Calculated properties

1. BaMgAg (P4/nmm): WC density of electronic states g(E) within roughly 0.2 eV on either side of the Fermi level 0.771 states/eV per atom, elastic tensor component C12 24.30 GPa